compound & space group & method & plasma energy along the a direction [eV] & plasma frequency ω$_p$ along b [eV] & plasma frequency for light polarized along c [eV] & maximum plasma frequency over all directions [eV] \\
\hline
Sc$_5$Tl$_2$Bi$_2$ & Cmce & r2SCAN+rVV10 & 0.76 & 1.10 & 1.19 & 1.19 \\